Simulation summary

Within r2SCAN+rVV10, Tl2Cu2SiS4 in Ibam is found to have a D_calc of 6.18 g/cc, a formation energy ΔEcp relative to the most competing phases of 1 meV/atom and a cohesive energy Ec of 3.89 eV atom⁻¹.
CdGe2O5 in P-1 was studied in DFT-r2SCAN, where its D_calc equals 6.24 g/cc, its formation energy ΔEcp relative to the most competing phases equals 7 meV/atom and its cohesive energy Ec equals 4.58 eV atom⁻¹.
Within DFT-r2SCAN, NbPtGe in Pnma is found to have a D_calc of 12.45 g/cc, a formation energy ΔEcp relative to the most competing phases of -14 meV/atom, a cohesive energy Ec of 5.91 eV atom⁻¹ and a DOS at the Fermi level of 0.53 per eV per atom.
Within r2SCAN+rVV10, Rb3Hg2Cl7 in I4/mmm is found to have a D_calc of 4.13 g/cc and a cohesive energy Ec of 2.68 eV atom⁻¹.
Within DFT-PBE, Li2SrGe in Pmmn is found to have a D_calc of 3.11 g/cc, a formation energy ΔEcp relative to the most competing phases of -29 meV/atom, a cohesive energy Ec of 2.57 eV atom⁻¹ and a DOS at the Fermi level of 0.12 per eV per atom.
ThSF2 in P2_1/m was studied in DFT-r2SCAN, where its D_calc equals 6.95 g/cc, its formation energy ΔEcp relative to the most competing phases equals 71 meV/atom and its cohesive energy Ec equals 6.26 eV atom⁻¹.
Within DFT-r2SCAN, Yb2Th3 in P-3m1 is found to have a D_calc of 10.61 g/cc, a formation energy ΔEcp relative to the most competing phases of 38 meV/atom, a cohesive energy Ec of 4.35 eV atom⁻¹ and a DOS at the Fermi level of 1.57 per eV per atom.
Within DFT-r2SCAN, tetragonal CsTcO4 is found to have a D_calc of 3.83 g/cc, a formation energy ΔEcp relative to the most competing phases of 5 meV/atom and a cohesive energy Ec of 4.91 eV atom⁻¹.
Pb3Mg4TiO12 in R3 was studied in r2SCAN+rVV10, where its D_calc equals 6.88 g/cc, its formation energy ΔEcp relative to the most competing phases equals 41 meV/atom and its cohesive energy Ec equals 4.96 eV atom⁻¹.
La2ZnO3S in R3m was studied in DFT-r2SCAN, where its D_calc equals 5.60 g/cc, its formation energy ΔEcp relative to the most competing phases equals 23 meV/atom and its cohesive energy Ec equals 5.89 eV atom⁻¹.
Within r2SCAN+rVV10, NaAg in Fd-3m is found to have a D_calc of 5.36 g/cc, a cohesive energy Ec of 2.11 eV atom⁻¹ and a DOS at the Fermi level of 0.272 per eV per atom.
Co4Zn3Ge3 in C222 was studied in DFT-r2SCAN, where its D_calc equals 8.01 g/cc, its formation energy ΔEcp relative to the most competing phases equals 205 meV/atom, its cohesive energy Ec equals 3.38 eV atom⁻¹ and its DOS at the Fermi level equals 0.36 per eV per atom.
Within DFT-r2SCAN, Lu3Ta13Rh4 in P4/mmm (spin polarization neglected) is found to have a D_calc of 15.23 g/cc, a cohesive energy Ec of 7.27 eV atom⁻¹ and a DOS at the Fermi level of 0.849 per eV per atom.
Within r2SCAN+rVV10, CoRhO2(OH)2 in Cm is found to have a D_calc of 5.51 g/cc and a cohesive energy Ec of 4.45 eV atom⁻¹.
In experiments on BaTe (Fm-3m), the density is 5.13 g/cm³ (298 K) and the cohesive energy is 707 kJ/mol, or 3.66 eV per atom (heats of formation). Within r2SCAN+rVV10, rock salt BaTe is found to have a D_calc of 5.10 g/cc, a formation energy ΔEcp relative to the most competing phases of -314 meV/atom and a cohesive energy Ec of 4.48 eV atom⁻¹.
RaPdZn in P-6m2 was studied in DFT-r2SCAN, where its D_calc equals 7.85 g/cc, its formation energy ΔEcp relative to the most competing phases equals 0 meV/atom, its cohesive energy Ec equals 2.80 eV atom⁻¹ and its DOS at the Fermi level equals 0.44 per eV per atom.
CdBeSiSe4 in I-4 was studied in DFT-r2SCAN, where its D_calc equals 4.69 g/cc, its formation energy ΔEcp relative to the most competing phases equals 31 meV/atom and its cohesive energy Ec equals 3.49 eV atom⁻¹.
Within DFT-r2SCAN, Pd2PtSn3 in P63/mmc is found to have a D_calc of 10.47 g/cc, a formation energy ΔEcp relative to the most competing phases of 5 meV/atom, a cohesive energy Ec of 4.48 eV atom⁻¹ and a DOS at the Fermi level of 0.39 per eV per atom.
ordered Hg0.4Cd0.6 in P-3m1 was studied in r2SCAN+rVV10, where its D_calc equals 11.08 g/cc, its cohesive energy Ec equals 1.07 eV atom⁻¹ and its DOS at the Fermi level equals 0.30 per eV per atom.
Ti5Ga3 in P63/mcm was studied in DFT-r2SCAN, where its D_calc equals 5.66 g/cc, its formation energy ΔEcp relative to the most competing phases equals 26 meV/atom, its cohesive energy Ec equals 4.47 eV atom⁻¹ and its DOS at the Fermi level equals 0.47 per eV per atom.
CaAu2 in Imma was studied in r2SCAN+rVV10, where its D_calc equals 10.94 g/cc, its cohesive energy Ec equals 4.00 eV atom⁻¹ and its DOS at the Fermi level equals 0.30 per eV per atom.
La2RhGa in Amm2 was studied in DFT-r2SCAN, where its D_calc equals 7.26 g/cc, its formation energy ΔEcp relative to the most competing phases equals 47 meV/atom, its cohesive energy Ec equals 4.74 eV atom⁻¹ and its DOS at the Fermi level equals 0.72 per eV per atom.
BeRh2O4 in Fd-3m was studied in DFT-r2SCAN, where its D_calc equals 6.92 g/cc and its cohesive energy Ec equals 5.08 eV atom⁻¹.
Within r2SCAN+rVV10, LaNCl in C2/m is found to have a D_calc of 4.82 g/cc, a formation energy ΔEcp relative to the most competing phases of 77 meV/atom and a cohesive energy Ec of 5.49 eV atom⁻¹.
Within DFT-r2SCAN, ScInO3 in Ibca is found to have a D_calc of 5.51 g/cc, a formation energy ΔEcp relative to the most competing phases of 30 meV/atom and a cohesive energy Ec of 5.81 eV atom⁻¹.
In experiments on KBiW2O8 (C2/c), the density is 7.51 g/cm³ (single crystal, calculated from the unit cell, X-ray density). Within DFT-r2SCAN, KBiW2O8 in C2/c is found to have a D_calc of 7.46 g/cc, a formation energy ΔEcp relative to the most competing phases of -13 meV/atom and a cohesive energy Ec of 5.67 eV atom⁻¹.
Within r2SCAN+rVV10, CuBeBr3 in C2/m is found to have a D_calc of 4.29 g/cc, a formation energy ΔEcp relative to the most competing phases of 32 meV/atom and a cohesive energy Ec of 3.28 eV atom⁻¹.
AlWReO8 in Cm was studied in DFT-r2SCAN, where its D_calc equals 5.61 g/cc, its formation energy ΔEcp relative to the most competing phases equals 18 meV/atom and its cohesive energy Ec equals 6.07 eV atom⁻¹.
Within r2SCAN+rVV10, Na2Mg2Hf6Tc5 in I4/mmm is found to have a D_calc of 9.01 g/cc, a cohesive energy Ec of 5.59 eV atom⁻¹ and a DOS at the Fermi level of 0.707 per eV per atom.
CoCuGa3 in P3m1 was studied in DFT-r2SCAN, where its D_calc equals 7.89 g/cc, its cohesive energy Ec equals 3.62 eV atom⁻¹ and its DOS at the Fermi level equals 0.248 per eV per atom.
NdCuSi in P63/mmc was studied in DFT-r2SCAN, where its D_calc equals 6.43 g/cc, its formation energy ΔEcp relative to the most competing phases equals -43 meV/atom and its DOS at the Fermi level equals 0.42 per eV per atom.
Within DFT-r2SCAN, zircon-type ErVO4 is found to have a D_calc of 6.04 g/cc and a formation energy ΔEcp relative to the most competing phases of -160 meV/atom.